| compound | symmetry | theory | formation energy [eV/atom] |
|---|---|---|---|
| FePd3Ni4 | I4/mmm | hybrid DFT (HSE06) | -0.2 |
| Sc4IrCu2Zn | R-3m | PET-OMAD-S (machine-learned potential) | -0.5 |